Relaxed structures from a DFT study of interstitial H near the interface of orthorhombic Hf0.5Zr0.5O2(100) on amorphous Al2O3

They can include metastable forms and reference structures, such as a clean host or a free molecule. Learned potentials proposed many of the starting structures, and made any amorphous part.

A periodic cell (Al54HHf25O181Zr25, charge -1), relaxed in r2SCAN:
286
Lattice="11.3069 0 0 0.0483 11.343 0 0 0 24.4208" pbc="T T T"
O 7.102 3.962 0.037
O 6.191 1.601 0.078
O 1.366 3.415 0.136
O 8.604 6.131 0.14
O 3.608 8.191 0.113
O 7.502 8.728 0.145
O 4.47 10.793 0.084
O 4.688 4.493 0.217
O 10.078 10.088 0.385
O 8.983 2.183 0.485
O 11.116 6.448 0.509
O 1.799 10.989 0.522
Zr 6.421 11.101 0.931
Zr 1.907 1.662 1.116
Zr 8.863 4.259 1.138
Zr 4.135 6.399 1.059
Zr 11.102 8.315 1.231
Hf 1.074 5.072 1.409
Hf 9.875 0.631 1.539
Hf 5.542 3.047 1.455
Hf 7.539 7.216 1.508
Hf 3.251 9.745 1.456
O 3.782 1.83 1.782
O 8.166 10.969 1.959
O 10.653 4.035 2.051
O 1.552 8.602 2.057
O 5.929 6.156 2.231
O 9.443 7.929 2.415
O 0.419 1.144 2.482
O 7.316 3.413 2.549
O 2.797 5.642 2.522
O 5.093 10.217 2.459
O 6.062 1.226 2.696
O 3.871 8.005 2.725
O 1.636 3.403 2.768
O 8.376 5.676 2.783
O 10.574 10.287 2.861
O 0.376 6.417 3.081
O 7.098 8.544 3.105
O 2.65 10.942 3.12
O 9.4 1.771 3.209
O 4.879 3.937 3.21
Zr 4.355 0.647 3.724
Zr 8.807 9.669 3.708
Zr 11.155 2.897 3.777
Zr 2.12 7.44 3.788
Zr 6.596 5.134 3.87
Hf 7.565 1.847 4.07
Hf 3.078 4.093 4.109
Hf 9.886 6.384 4.069
Hf 5.331 8.666 4.088
Hf 0.81 10.907 4.097
O 3.182 2.027 4.616
O 10.018 4.35 4.645
O 0.946 8.871 4.633
O 7.721 11.124 4.619
O 5.447 6.629 4.684
O 0.158 1.289 5.125
O 2.42 5.832 5.112
O 9.223 8.11 5.088
O 4.696 10.403 5.121
O 6.95 3.533 5.176
O 5.812 1.309 5.373
O 1.326 3.557 5.404
O 8.107 5.842 5.366
O 3.561 8.142 5.374
O 10.377 10.383 5.44
O 8.857 2.025 5.82
O 4.364 4.3 5.824
O 11.14 6.578 5.798
O 6.633 8.863 5.799
O 2.098 11.09 5.832
Zr 1.962 1.796 6.416
Zr 8.766 4.091 6.411
Zr 4.242 6.379 6.41
Zr 11.024 8.645 6.411
Zr 6.521 10.914 6.402
Hf 9.998 0.629 6.736
Hf 5.504 2.886 6.747
Hf 0.977 5.157 6.719
Hf 7.785 7.433 6.708
Hf 3.275 9.711 6.748
O 6.108 6.26 7.226
O 3.797 1.72 7.298
O 10.603 3.982 7.288
O 1.556 8.594 7.279
O 8.332 10.837 7.311
O 0.475 1.12 7.738
O 7.276 3.414 7.744
O 2.743 5.675 7.679
O 9.546 7.957 7.761
O 5.066 10.215 7.805
O 6.156 1.164 8.048
O 8.482 5.676 7.965
O 3.929 7.967 7.991
O 10.666 10.217 8.047
O 1.632 3.406 8.07
O 0.398 6.291 8.441
O 7.189 8.524 8.44
O 9.421 1.776 8.489
O 4.908 3.992 8.477
O 2.701 10.812 8.507
Zr 6.659 5.167 9.002
Zr 2.146 7.395 9.014
Zr 4.399 0.599 9.076
Zr 11.138 2.882 9.074
Zr 8.868 9.719 9.097
Hf 0.844 10.828 9.329
Hf 7.628 1.846 9.42
Hf 3.12 4.013 9.387
Hf 9.913 6.387 9.353
Hf 5.412 8.599 9.404
O 5.419 6.559 9.792
O 3.189 1.978 9.949
O 0.948 8.816 9.912
O 10.041 4.35 9.976
O 7.723 11.172 9.973
O 2.542 5.766 10.198
O 0.209 1.217 10.304
O 7.066 3.591 10.32
O 9.338 8.116 10.409
O 8.08 5.912 10.515
O 4.767 10.349 10.517
O 3.568 8.088 10.644
O 5.75 1.366 10.742
O 10.324 10.445 10.664
O 1.311 3.539 10.798
O 6.826 8.905 11
O 8.878 1.976 11.193
O 4.436 4.221 11.202
O 11.147 6.582 11.158
O 2.117 10.947 11.201
Zr 1.853 1.602 11.568
Zr 8.633 4.146 11.633
Zr 4.163 6.273 11.599
Zr 11.069 8.738 11.683
Zr 6.539 10.869 11.726
Hf 7.937 7.431 11.954
Hf 0.766 5.097 12.081
Hf 3.397 9.55 12.098
Hf 9.983 0.591 12.238
Hf 5.315 2.731 12.271
O 5.948 6.866 12.315
O 10.428 4.045 12.688
O 2.513 5.81 12.71
O 1.557 8.527 12.728
O 8.445 10.625 12.748
O 3.417 1.984 12.78
O 0.369 1.599 12.979
O 7.099 3.38 12.981
O 8.309 5.685 13.018
O 6.104 0.902 13.248
O 9.72 8.072 13.161
O 5.229 9.777 13.179
O 11.117 10.328 13.154
O 3.826 7.728 13.405
Al 5.625 7.826 13.859
O 7.412 8.171 13.878
O 2.869 10.425 13.903
O 9.405 1.939 13.966
Al 10.968 2.948 14.015
O 1.359 3.82 14.019
O 0.405 6.262 14.016
Al 2.151 7.098 13.97
Al 8.719 9.407 14.124
Al 2.89 2.891 14.239
O 4.414 3.796 14.165
Al 1.204 9.905 14.2
Al 7.925 2.773 14.396
Al 7.64 5.815 14.622
O 5.896 6.104 14.765
Al 6.415 0.332 14.878
Al 10.537 7.283 14.97
Al 4.21 9.944 15
Al 4.431 5.208 15.192
O 1.434 8.353 15.231
O 2.746 5.894 15.33
O 7.787 10.525 15.275
O 8.085 4.255 15.398
H 8.856 6.68 15.395
O 6.993 1.841 15.522
O 2.478 1.913 15.526
Al 0.875 5.063 15.547
O 5.277 8.538 15.468
O 9.995 8.982 15.491
O 10.759 3.83 15.617
O 0.755 10.933 15.659
O 5.067 11.29 15.832
O 11.106 6.347 16.409
Al 1.669 0.842 16.516
O 3.194 9.851 16.494
Al 10.992 9.942 16.623
Al 9.335 4.079 16.67
O 4.493 4.89 16.941
Al 2.145 8.542 16.912
Al 6.08 8.167 16.977
Al 8.216 10.317 16.97
Al 7.307 2 17.223
O 9.047 2.403 17.287
O 1.417 4.836 17.338
O 7.838 8.643 17.358
O 9.813 10.944 17.45
O 6.609 6.521 17.456
Al 4.303 10.943 17.495
Al 2.985 5.572 17.581
O 0.493 1.406 17.738
O 3.096 7.332 17.743
O 7.306 0.303 17.77
O 0.656 9.088 17.817
O 2.754 0.533 17.887
Al 5.981 4.875 17.904
O 5.309 9.406 17.93
O 6.418 3.211 17.963
O 8.783 5.172 17.966
Al 10.129 1.271 18.13
Al 8.375 7.004 18.066
Al 0.16 5.898 18.235
O 10.114 7.125 18.614
O 5.045 0.281 19.001
Al 1.639 1.073 19.192
O 1.184 6.945 19.338
O 3.201 5.371 19.393
Al 11.306 8.28 19.375
Al 6.878 0.102 19.484
O 10.838 4.693 19.542
Al 4.958 9.23 19.62
O 5.893 4.97 19.671
Al 3.002 7.242 19.733
O 10.186 2.055 19.752
O 1.685 2.822 19.767
O 7.823 6.961 19.815
O 3.178 9.213 19.808
Al 9.113 5.132 19.919
O 4.92 7.501 19.903
O 0.529 11.168 20.002
O 8.695 0.158 20.109
O 9.811 8.977 20.208
O 4.444 2.841 20.319
Al 0.063 3.221 20.321
O 8.155 3.706 20.297
Al 3.043 3.881 20.264
Al 4.436 1.086 20.437
O 6.782 1.648 20.351
Al 6.277 3.393 20.43
Al 6.205 6.483 20.407
O 6.393 9.999 20.356
O 2.76 0.539 20.53
Al 8.581 1.968 20.629
Al 2.03 10.228 20.742
Al 10.218 10.649 20.678
O 0.846 8.863 20.967
Al 8.887 7.741 21.16
O 9.328 6.015 21.508
O 3.002 7.181 21.817
O 5.004 0.303 21.961
O 2.503 4.292 21.951
O 0.165 2.797 22.066
O 6.375 6.275 22.125
O 7.728 8.739 22.086
Al 6.326 10.298 22.106
O 6.222 3.545 22.257
O 8.711 2.065 22.399
O 0.448 6.335 22.444
Al 0.265 8.098 22.42
O 2.762 10.097 22.415
O 10.311 10.586 22.428
Al 2.115 5.896 22.648
O 5.278 8.909 22.571
Al 3.571 8.555 22.804
Al 1.741 2.972 22.883
O 9.854 7.986 22.907
Al 3.629 0.147 23.085
Al 6.571 7.809 23.15
Al 10.04 6.003 23.274
O 2.698 1.6 23.366
Al 7.256 2.502 23.364
Al 10.164 2.477 23.398
Al 6.035 4.985 23.412
Al 8.844 9.605 23.425
O 7.431 10.897 23.387
O 10.005 4.232 23.75
O 0.809 8.933 23.834
Al 0.254 10.685 23.823
O 11.146 1.115 24.214
O 2.41 5.848 24.379
O 5.919 6.712 24.372

A periodic cell (Al54HHf25O181Zr25, charge +1), relaxed in HSE06:
286
Lattice="11.3069 0 0 0.0483 11.343 0 0 0 24.4208" pbc="T T T"
O 6.211 1.588 0.109
O 7.109 3.962 0.083
O 3.625 8.171 0.116
O 7.534 8.667 0.096
O 4.486 10.769 0.091
O 1.397 3.386 0.186
O 4.7 4.486 0.229
O 8.63 6.102 0.174
O 10.073 10.071 0.39
O 8.945 2.179 0.463
O 11.136 6.454 0.517
O 1.8 10.986 0.525
Zr 6.407 11.104 0.943
Zr 4.147 6.377 1.049
Zr 1.911 1.627 1.143
Zr 8.867 4.254 1.153
Zr 11.097 8.309 1.226
Hf 1.077 5.062 1.42
Hf 9.861 0.618 1.549
Hf 5.539 3.04 1.466
Hf 7.55 7.214 1.498
Hf 3.241 9.73 1.456
O 3.776 1.824 1.816
O 8.15 10.957 1.962
O 10.645 4.046 2.078
O 1.529 8.613 2.073
O 5.92 6.194 2.236
O 9.443 7.93 2.42
O 0.406 1.15 2.494
O 2.792 5.652 2.523
O 5.076 10.224 2.466
O 7.301 3.421 2.574
O 6.051 1.222 2.712
O 3.846 8.011 2.737
O 1.618 3.409 2.798
O 8.36 5.677 2.798
O 10.543 10.305 2.875
O 0.372 6.421 3.096
O 7.091 8.556 3.096
O 2.639 10.96 3.113
O 9.386 1.786 3.201
O 4.875 3.961 3.215
Zr 4.337 0.646 3.717
Zr 8.783 9.664 3.698
Zr 11.137 2.9 3.777
Zr 2.102 7.438 3.781
Zr 6.582 5.138 3.856
Hf 7.552 1.855 4.074
Hf 3.066 4.096 4.11
Hf 9.876 6.382 4.072
Hf 5.319 8.661 4.08
Hf 0.795 10.906 4.098
O 3.186 2.036 4.637
O 7.73 11.128 4.634
O 10.01 4.353 4.672
O 5.45 6.629 4.707
O 0.95 8.873 4.655
O 0.147 1.294 5.129
O 2.409 5.839 5.123
O 9.213 8.116 5.088
O 4.69 10.402 5.117
O 6.934 3.549 5.188
O 5.807 1.31 5.374
O 1.31 3.56 5.413
O 8.093 5.845 5.387
O 3.554 8.136 5.384
O 10.383 10.382 5.451
O 8.846 2.049 5.823
O 4.345 4.318 5.84
O 11.127 6.593 5.81
O 6.624 8.874 5.802
O 2.093 11.107 5.833
Zr 1.945 1.798 6.399
Zr 8.738 4.097 6.404
Zr 4.223 6.378 6.396
Zr 11.004 8.642 6.396
Zr 6.506 10.911 6.378
Hf 9.975 0.63 6.721
Hf 5.485 2.888 6.734
Hf 0.957 5.16 6.715
Hf 7.754 7.438 6.709
Hf 3.255 9.712 6.735
O 3.775 1.74 7.306
O 10.567 4.019 7.313
O 6.069 6.293 7.262
O 1.526 8.617 7.308
O 8.308 10.843 7.316
O 0.449 1.129 7.739
O 2.721 5.688 7.703
O 7.249 3.433 7.76
O 9.513 7.973 7.764
O 5.045 10.223 7.797
O 6.137 1.17 8.032
O 1.598 3.411 8.049
O 8.434 5.692 8.002
O 3.895 7.976 8.005
O 10.632 10.22 8.048
O 9.396 1.803 8.477
O 4.897 4.007 8.488
O 0.372 6.32 8.456
O 7.164 8.543 8.473
O 2.689 10.823 8.507
Zr 4.389 0.594 9.033
Zr 11.094 2.896 9.032
Zr 6.607 5.186 9.009
Zr 2.123 7.395 8.992
Zr 8.836 9.73 9.071
Hf 9.87 6.417 9.342
Hf 0.822 10.82 9.293
Hf 7.584 1.892 9.393
Hf 3.092 4.015 9.351
Hf 5.369 8.598 9.404
O 5.361 6.561 9.837
O 3.194 1.978 9.926
O 0.931 8.805 9.927
O 10.079 4.411 10.011
O 7.741 11.202 9.975
O 2.443 5.745 10.227
O 0.167 1.208 10.301
O 7.028 3.631 10.342
O 9.286 8.141 10.43
O 4.746 10.359 10.514
O 8.052 5.937 10.567
O 5.743 1.376 10.711
O 1.301 3.489 10.705
O 3.513 8.091 10.674
O 10.363 10.428 10.663
O 8.889 2.096 11.132
O 6.759 8.909 11.055
O 4.339 4.238 11.239
O 11.096 6.642 11.207
O 2.078 10.925 11.209
Zr 1.888 1.572 11.499
Zr 4.068 6.285 11.614
Zr 11.069 8.723 11.623
Zr 8.608 4.213 11.657
Zr 6.528 10.898 11.693
Hf 0.776 5.05 11.881
Hf 10.025 0.727 12.044
Hf 7.848 7.444 11.977
Hf 3.407 9.58 12.131
Hf 5.321 2.747 12.243
O 5.878 6.781 12.361
O 8.487 10.775 12.646
O 10.433 4.135 12.661
O 2.309 5.97 12.708
O 3.408 1.938 12.752
O 1.44 8.591 12.838
O 0.402 1.648 12.895
O 7.103 3.416 12.97
O 8.319 5.751 13.125
O 6.163 0.944 13.199
O 9.603 8.174 13.175
O 5.196 9.89 13.205
O 10.964 10.383 13.295
O 3.783 7.719 13.42
O 9.453 1.964 13.855
Al 10.976 2.98 13.937
O 1.359 3.881 13.865
O 7.234 8.098 13.937
O 2.861 10.44 13.919
Al 5.508 7.576 13.968
Al 9.337 9.883 13.984
O 4.394 3.714 14.147
Al 2.087 7.151 14.071
Al 2.848 2.86 14.169
Al 7.943 2.7 14.332
Al 1.21 9.892 14.262
O 0.291 6.382 14.492
H 7.357 8.86 14.524
Al 6.49 0.243 14.781
Al 7.674 5.692 14.776
O 5.884 5.95 14.819
Al 10.139 7.349 14.76
Al 4.246 9.936 14.993
O 7.935 10.419 15.145
Al 4.428 5.054 15.245
O 2.752 5.771 15.323
O 1.659 8.405 15.328
O 8.135 4.093 15.414
Al 0.972 4.954 15.407
O 10.201 9.029 15.449
O 7.124 1.698 15.461
O 5.245 8.451 15.508
O 2.265 2.128 15.553
O 10.827 3.84 15.589
O 8.89 6.599 15.744
O 0.815 10.962 15.687
O 5.174 11.254 15.793
Al 1.651 0.917 16.547
O 3.287 9.942 16.53
Al 9.398 3.919 16.683
Al 11.113 9.94 16.682
Al 8.266 10.229 16.915
O 4.407 4.82 16.992
Al 6.089 8.097 17.041
Al 2.295 8.624 16.98
Al 7.372 1.926 17.161
O 1.18 5.218 17.232
O 9.112 2.268 17.328
O 7.838 8.582 17.302
O 6.638 6.408 17.432
O 9.842 10.834 17.448
Al 2.922 5.627 17.549
Al 4.385 11.002 17.486
O 7.328 0.217 17.695
Al 8.565 6.848 17.68
O 2.824 0.655 17.849
O 0.458 1.319 17.807
O 6.475 3.19 17.788
O 3.151 7.347 17.79
Al 5.936 4.802 17.909
O 0.816 9.153 17.876
O 9.045 5.057 17.985
O 5.351 9.398 17.951
Al 10.093 1.114 18.315
O 10.347 7.162 18.253
Al 0.21 5.846 18.59
O 5.105 0.327 18.974
Al 1.666 1.07 19.191
O 3.132 5.326 19.349
Al 0.078 8.312 19.333
Al 6.916 0.094 19.42
O 1.239 6.969 19.486
Al 5.03 9.184 19.639
O 5.883 4.885 19.673
O 8.005 6.78 19.711
O 10.23 2.131 19.815
O 1.706 2.826 19.769
O 10.876 4.738 19.795
Al 3.08 7.22 19.797
O 8.859 0.191 19.912
O 5.028 7.446 19.877
O 3.254 9.169 19.871
Al 9.068 5.124 19.969
O 0.555 11.167 20.012
O 9.854 8.887 20.15
O 6.859 1.609 20.34
O 8.132 3.699 20.324
Al 3.081 3.857 20.281
Al 6.333 6.41 20.34
Al 4.466 1.056 20.434
O 4.479 2.811 20.367
Al 0.119 3.209 20.434
O 6.44 10.029 20.35
O 2.794 0.511 20.499
Al 6.3 3.351 20.526
Al 8.631 1.985 20.636
Al 10.276 10.572 20.669
Al 2.077 10.216 20.757
O 0.845 8.914 20.986
Al 8.92 7.687 21.15
O 9.329 5.987 21.575
O 3.053 7.158 21.817
O 5.014 0.286 21.961
O 2.531 4.285 21.961
O 7.75 8.7 22.031
O 0.235 2.769 22.144
O 6.434 6.231 22.081
Al 6.331 10.294 22.107
O 6.272 3.493 22.321
O 8.76 2.045 22.401
Al 0.276 8.103 22.426
O 2.792 10.087 22.429
O 10.284 10.558 22.418
O 0.475 6.347 22.455
O 5.307 8.882 22.541
Al 2.134 5.895 22.655
Al 3.607 8.546 22.808
Al 1.806 2.976 22.94
O 9.87 7.978 22.909
Al 3.651 0.136 23.101
Al 6.598 7.765 23.103
Al 10.065 5.995 23.302
O 2.736 1.589 23.403
Al 7.349 2.478 23.449
Al 10.197 2.469 23.418
Al 6.066 4.966 23.419
Al 8.844 9.57 23.412
O 7.428 10.86 23.397
O 10.035 4.219 23.79
O 0.808 8.938 23.845
Al 0.235 10.674 23.831
O 11.128 1.093 24.245
O 5.925 6.676 24.332
O 2.423 5.824 24.383

A periodic cell (Al54HHf25O181Zr25, net moment 1 μB), relaxed in HSE06:
286
Lattice="11.3069 0 0 0.0483 11.343 0 0 0 24.4208" pbc="T T T"
O 7.113 3.965 0.048
O 6.202 1.601 0.092
O 3.618 8.174 0.117
O 7.546 8.663 0.096
O 4.483 10.779 0.093
O 1.381 3.391 0.165
O 4.702 4.494 0.228
O 8.632 6.1 0.168
O 10.077 10.066 0.391
O 8.978 2.184 0.491
O 11.137 6.457 0.51
O 1.808 10.99 0.517
Zr 6.409 11.118 0.946
Zr 1.911 1.639 1.132
Zr 8.868 4.245 1.149
Zr 4.147 6.384 1.054
Zr 11.104 8.307 1.234
Hf 1.077 5.064 1.415
Hf 5.537 3.046 1.463
Hf 7.558 7.21 1.502
Hf 3.248 9.734 1.461
Hf 9.869 0.616 1.551
O 3.777 1.832 1.8
O 8.153 10.961 1.958
O 10.649 4.055 2.076
O 1.538 8.616 2.074
O 5.929 6.188 2.232
O 9.449 7.926 2.418
O 0.416 1.146 2.486
O 2.795 5.65 2.518
O 5.087 10.223 2.462
O 7.305 3.418 2.558
O 6.052 1.225 2.705
O 3.856 8.009 2.734
O 1.625 3.408 2.786
O 8.367 5.672 2.794
O 10.551 10.298 2.876
O 0.38 6.428 3.086
O 7.1 8.553 3.094
O 2.65 10.957 3.113
O 9.397 1.783 3.206
O 4.88 3.96 3.21
Zr 4.347 0.639 3.725
Zr 8.792 9.658 3.707
Zr 11.148 2.895 3.777
Zr 2.114 7.435 3.786
Zr 6.591 5.134 3.86
Hf 7.562 1.848 4.076
Hf 3.075 4.09 4.114
Hf 9.887 6.373 4.074
Hf 5.331 8.654 4.086
Hf 0.805 10.9 4.101
O 3.196 2.031 4.629
O 7.739 11.124 4.63
O 10.024 4.346 4.665
O 5.459 6.624 4.703
O 0.962 8.868 4.653
O 0.159 1.289 5.122
O 2.42 5.834 5.119
O 9.225 8.108 5.086
O 4.7 10.396 5.114
O 6.945 3.541 5.179
O 5.819 1.301 5.376
O 1.326 3.552 5.411
O 8.106 5.835 5.376
O 3.567 8.129 5.382
O 10.393 10.373 5.449
O 8.855 2.039 5.821
O 4.358 4.309 5.834
O 11.14 6.583 5.804
O 6.641 8.869 5.793
O 2.105 11.101 5.827
Zr 1.957 1.79 6.406
Zr 8.754 4.089 6.41
Zr 4.234 6.37 6.407
Zr 11.016 8.636 6.406
Zr 6.516 10.905 6.391
Hf 9.985 0.621 6.726
Hf 5.497 2.88 6.744
Hf 0.967 5.15 6.724
Hf 7.771 7.427 6.711
Hf 3.264 9.703 6.743
O 3.785 1.731 7.305
O 10.585 3.999 7.304
O 6.085 6.277 7.253
O 1.537 8.606 7.305
O 8.318 10.839 7.318
O 0.461 1.121 7.728
O 2.736 5.677 7.702
O 7.267 3.421 7.751
O 9.532 7.961 7.762
O 5.055 10.214 7.791
O 6.145 1.161 8.041
O 8.456 5.681 7.982
O 3.902 7.965 8.003
O 10.647 10.212 8.042
O 1.614 3.401 8.06
O 0.389 6.307 8.447
O 7.179 8.53 8.446
O 9.414 1.782 8.479
O 4.908 3.995 8.483
O 2.698 10.823 8.496
Zr 4.394 0.587 9.049
Zr 11.116 2.871 9.05
Zr 6.638 5.164 9.007
Zr 2.129 7.39 9.011
Zr 8.854 9.715 9.085
Hf 0.835 10.815 9.304
Hf 7.617 1.852 9.417
Hf 3.11 4.011 9.369
Hf 9.893 6.394 9.353
Hf 5.398 8.58 9.404
O 5.393 6.542 9.823
O 3.211 1.977 9.947
O 0.951 8.815 9.931
O 10.078 4.371 9.992
O 7.732 11.176 9.98
O 2.47 5.744 10.235
O 0.212 1.2 10.295
O 7.044 3.595 10.333
O 9.315 8.121 10.422
O 8.077 5.894 10.537
O 4.759 10.339 10.506
O 10.322 10.436 10.639
O 5.753 1.351 10.718
O 1.316 3.495 10.732
O 3.545 8.068 10.661
O 6.799 8.903 11.001
O 8.901 2.025 11.163
O 4.381 4.24 11.222
O 11.134 6.615 11.175
O 2.127 10.938 11.19
Zr 1.875 1.571 11.53
Zr 8.628 4.163 11.644
Zr 4.118 6.282 11.629
Zr 11.062 8.755 11.663
Zr 6.526 10.861 11.701
Hf 0.801 5.068 11.914
Hf 7.893 7.422 11.967
Hf 3.395 9.546 12.109
Hf 10.01 0.613 12.177
Hf 5.325 2.73 12.223
O 5.911 6.854 12.333
O 10.45 4.122 12.652
O 2.386 5.917 12.729
O 8.448 10.682 12.714
O 3.413 1.982 12.766
O 1.518 8.543 12.777
O 0.385 1.646 12.929
O 7.1 3.378 12.954
O 8.304 5.703 13.079
O 11.132 10.361 13.109
O 6.104 0.91 13.213
O 9.699 8.086 13.165
O 5.208 9.796 13.18
O 3.818 7.717 13.43
O 7.388 8.261 13.823
O 9.427 1.977 13.912
Al 10.962 2.987 13.943
O 1.368 3.868 13.917
Al 5.629 7.814 13.881
O 2.875 10.447 13.898
Al 2.112 7.166 14.027
O 4.412 3.806 14.137
Al 8.676 9.504 14.086
Al 2.893 2.905 14.194
Al 1.207 9.926 14.19
Al 7.915 2.732 14.357
O 0.333 6.352 14.376
Al 7.678 5.757 14.724
Al 6.396 0.332 14.842
O 5.925 6.092 14.785
Al 10.242 7.381 14.826
Al 4.217 9.948 15.001
Al 4.473 5.183 15.194
O 1.567 8.428 15.274
O 7.767 10.55 15.267
O 8.086 4.154 15.4
Al 0.967 4.978 15.39
O 2.755 5.826 15.359
O 10.011 9.116 15.41
O 6.999 1.813 15.494
O 5.278 8.531 15.486
O 2.365 2.104 15.563
O 10.799 3.895 15.579
O 0.788 10.984 15.64
O 8.887 6.625 15.726
O 5.061 11.32 15.808
Al 1.674 0.904 16.51
O 3.24 9.923 16.519
Al 9.36 4.011 16.639
Al 11.021 9.989 16.594
H 10.957 7.214 16.699
O 4.445 4.898 16.948
Al 2.201 8.634 16.937
Al 6.117 8.158 16.992
Al 8.223 10.307 16.954
Al 7.33 1.992 17.188
O 1.173 5.209 17.227
O 9.081 2.347 17.257
O 7.853 8.636 17.339
O 6.633 6.469 17.433
Al 2.921 5.659 17.471
O 9.82 10.924 17.455
Al 4.339 10.99 17.491
O 0.483 1.393 17.749
Al 8.515 6.876 17.666
O 7.319 0.302 17.764
O 3.072 7.379 17.774
O 0.719 9.18 17.819
O 2.787 0.616 17.861
O 6.45 3.231 17.89
Al 5.933 4.862 17.908
O 5.337 9.416 17.929
O 8.981 5.09 17.982
Al 10.122 1.231 18.17
O 10.334 7.149 18.26
Al 0.235 5.828 18.61
O 5.059 0.299 18.997
Al 1.642 1.071 19.179
O 3.095 5.338 19.299
Al 0.072 8.356 19.33
Al 6.884 0.099 19.472
O 1.208 6.993 19.495
Al 4.988 9.215 19.614
O 5.858 4.944 19.674
O 7.985 6.806 19.716
O 10.166 2.08 19.761
O 1.657 2.828 19.754
O 10.838 4.71 19.768
Al 3.056 7.237 19.764
O 3.214 9.193 19.844
O 4.985 7.475 19.867
Al 9.029 5.128 19.958
O 0.526 11.176 19.991
O 8.723 0.145 20.091
O 9.845 8.893 20.139
Al 3.032 3.874 20.247
O 4.434 2.835 20.33
O 8.113 3.688 20.313
Al 6.307 6.463 20.344
Al 4.445 1.078 20.443
O 6.779 1.633 20.36
Al 0.057 3.17 20.407
O 6.391 10.014 20.362
O 2.763 0.537 20.511
Al 6.261 3.381 20.473
Al 8.571 1.953 20.644
Al 10.23 10.594 20.67
Al 2.059 10.237 20.758
O 0.837 8.931 20.985
Al 8.912 7.694 21.151
O 9.32 5.986 21.561
O 3.039 7.164 21.811
O 2.49 4.287 21.937
O 4.996 0.299 21.97
O 7.744 8.714 22.031
O 0.191 2.743 22.118
O 6.427 6.261 22.079
Al 6.314 10.296 22.114
O 6.219 3.531 22.285
O 8.718 2.064 22.41
O 0.466 6.352 22.445
Al 0.27 8.11 22.421
O 2.787 10.089 22.424
O 10.292 10.552 22.421
O 5.298 8.888 22.564
Al 2.124 5.897 22.65
Al 3.596 8.546 22.809
Al 1.767 2.971 22.914
O 9.863 7.977 22.893
Al 3.635 0.139 23.109
Al 6.599 7.781 23.113
Al 10.059 5.994 23.295
O 2.715 1.596 23.387
Al 7.275 2.506 23.391
Al 10.168 2.463 23.427
Al 6.055 4.989 23.411
Al 8.842 9.575 23.412
O 7.416 10.859 23.405
O 10.035 4.22 23.779
O 0.807 8.933 23.843
Al 0.237 10.671 23.831
O 11.128 1.088 24.234
O 5.922 6.684 24.333
O 2.426 5.826 24.375
